First-principles data

Calculations on SiH4 adsorbed on Mo(110) precovered with 3.6 Br per nm² (1.12 nm² cell) with rev-vdW-DF2 (remark: an adsorbed state may be short-lived; it may split as it lands) yield a shortest Si–Mo bond length between adsorbate and surface of 2.51 angstrom, a shortest H–Mo bond length between adsorbate and surface of 1.81 angstrom and a length of the longest Si-H bond within the adsorbed species of 1.78 angstrom.
With rev-vdW-DF2, we obtain for SiOH adsorbed on Si-terminated Mo3Si(110) a shortest Si–Mo bond length between adsorbate and surface of 2.48 angstrom, a shortest Si_ads–Si_surf distance of 2.50 angstrom, an internal O-H bond length of the adsorbate of 0.97 angstrom and an internal O-Si bond length of the adsorbate of 1.65 angstrom.